Calculated properties

compound & space group & case & theory & off-diagonal share of the lattice thermal conductivity at 300 K in an MLIP-based BTE calculation [%] & four-phonon scattering fraction for heat-carrying phonons at 300 K (BTE, MLIP) [%] & phonon MFP at 50% of cumulative κL at 300 K from the Boltzmann transport equation with an MLIP [nm] & aa component of the lattice thermal conductivity tensor at 300 K (phonon Boltzmann equation, ML interatomic potential) [W/(m K)] & MLIP-based phonon thermal conductivity in the b direction at 300 K from Boltzmann transport theory [W/(m K)] & c-axis lattice thermal conductivity at 300 K from the Boltzmann transport equation with a machine-learned potential [W/(m K)] \\
\hline
Mg2GaAsN4 & Pmn21 & temperature: 300 & Boltzmann equation in PET-MAD, on a structure that the potential relaxed and DFT didn't & 0.35 & 2.1 & 282.2 & 67.00 & 47.36 & 66.34 \\
wurtzite-derived Zn3MoN4 & - & temperature: 300, grain: 50 & Boltzmann equation in PET-MAD, on a structure that the potential relaxed and DFT didn't & 0.67 & 6.9 & 213.5 & 36.85 & 37.51 & 39.92 \\